{"formula": "rhombohedral AgCu₂Al₄", "sg": "R3̄m, #166", "xc": "DFT (r2SCAN)", "density [g/cm³]": 4.910, "mean distance to the nearest neighbour [Å]": 2.479, "lattice constant a [Å]": 3.966, "lattice constant c [Å]": 25.54, "mean distance from the Al site to its first shell of neighbours [Å]": 2.569}
{"formula": "tetragonal FeNiGa₂", "sg": "P4/mmm, #123", "xc": "DFT (PBEsol)", "lattice constant a [Å]": 4.001, "lattice constant c [Å]": 2.911, "density [g/cm³]": 9.050, "mean distance to the nearest neighbour [Å]": 2.474}
{"formula": "tetragonal VCuGa₂", "sg": "P4/mmm, #123", "xc": "DFT (r2SCAN)", "volume [Å³/atom]": 13.4}
{"formula": "trigonal BaOsPtO₆", "sg": "P3̄1c, #163", "xc": "DFT (r2SCAN)", "density [g/cm³]": 7.448, "mean distance to the nearest neighbour [Å]": 2.032, "lattice constant a [Å]": 5.313, "lattice constant c [Å]": 11.29, "mean distance from the Os site to its 6 nearest neighbours [Å]": 1.943}
{"formula": "tetragonal LaMnGe", "sg": "P4/nmm, #129", "case": "+1% strain applied along the [001] axis", "xc": "PET-OMat-S (machine-learned potential)", "volume [Å³/atom]": 22.0}
{"formula": "ReSTe", "sg": "Cm", "xc": "TASK", "density of states within about 0.4 eV of the Fermi level [states/eV per atom]": 0.257}
{"formula": "orthorhombic MgBi₂O₆", "sg": "Cmmm, #65", "xc": "DFT (PBEsol)", "energy of formation [eV/atom]": -1.30}
{"formula": "Cu7In", "sg": "Fm-3m", "xc": "DFT (PBEsol)", "energy of formation [eV/atom]": 0.04}